Calculated properties

We ran GW (G0W0@r²SCAN) on K₂NaH₂F [Cm] (+2.4% isotropic strain within the (001) plane) and found that its calculated energy gap is 6.01 eV.